{"formula": "HgCl2 crystal", "case": "crystalline molecular solid, Pnma symmetry, primitive-cell Z = 4", "xc": "rev-vdW-DF2", "ρ [g/cm³]": 5.520, "smallest of the lattice parameters a, b and c [Å]": 4.296, "second-longest unit-cell edge [Å]": 6.001, "largest unit cell dimension [Å]": 12.672, "wavenumber of the softest optical mode at Γ [cm^-1]": 5}
{"formula": "normal spinel Al2MgO4", "case": "Ba on the Mg site", "xc": "r²SCAN with HSE06 band edges + a polaron self-interaction correction", "remark": "the host's gap may be too narrow", "ε(+/0) − E_v [eV]": 1.57, "E_c − ε(+/0) [eV]": 5.61}
{"formula": "HCOOH/Si(100)-(2×1)-H (one H bonded to each dimer atom)", "case": "molecular adsorption, coverage 0.85 nm⁻²", "xc": "r²SCAN+rVV10", "remark": "at best metastable, as a reacted form is lower in r2SCAN+rVV10", "shortest nonbonded H···H distance between adsorbate and surface [Å]": 1.77, "maximum change in C–O bond length upon adsorption [Å]": -0.012, "maximum change in O–H bond length upon adsorption [Å]": 0.007, "maximum change in C–H bond length upon adsorption [Å]": 0.000}
{"formula": "InAs", "sg": "#216", "case": "Ge on In's site at the coherent twin boundary on (111), rotational twin, charge state +1", "xc": "r2SCAN", "Bader charge on Ge at the site closest to the fault plane [e]": 0.54, "distance between germanium and its closest atom, for Ge on the site nearest the fault plane [Å]": 2.494, "Bader charge of Ge far from the fault [e]": 0.54, "Ge nearest-neighbour distance far from the fault plane [Å]": 2.491}
{"formula": "cyclo[CH2CH2CH2CH2CH2CH]_ads → cyclo[CH2CH2CH2CH2CHCH]_ads + H_ads at the tungsten (110) surface", "xc": "r²SCAN+rVV10//rev-vdW-DF2", "remark": "the same calculation in rev-vdW-DF2 missed its lab check", "barrier height from the adsorbed reactant to the transition state [eV]": 0.10}
{"formula": "an isolated pair of neutral Sb atoms", "case": "lowest electronic state found, relative to the separate atoms", "xc": "scalar-relativistic ωB97M-V", "remark": "not checked against measurements", "E_int at R = 1.4 Å [eV]": 54.14, "E_int at R = 1.5 Å [eV]": 35.61, "E_int at R = 1.6 Å [eV]": 22.99, "E_int at R = 1.8 Å [eV]": 8.221, "E_int at R = 2 Å [eV]": 1.263, "E_int at R = 2.2 Å [eV]": -1.661}
{"formula": "monoclinic HfO2", "sg": "P21/c", "case": "Pd on Hf's site", "xc": "r2SCAN", "remark": "the spin is unsure", "unpaired electron count at charge 0": 0.0, "unpaired electron count at charge -1": 1, "unpaired electron count at charge -2": 0.0, "unpaired electron count at charge -3": 1, "unpaired electron count at charge -4": 0.0, "m_loc(Pd), q = -1, PAW-sphere projection [μB]": 0.64}
{"formula": "dipolar dissociation (DD) channel e⁻ + CF3OCHF2 → F⁻ + [CHF2OCF2]⁺ + e⁻ (gas phase)", "case": "parent molecule: difluoromethyl trifluoromethyl ether", "xc": "B2GP-PLYP-D3(BJ)//ωB97X-D3(BJ)", "remark": "not checked against measurements", "0 K thermochemical threshold energy [eV]": 9.77}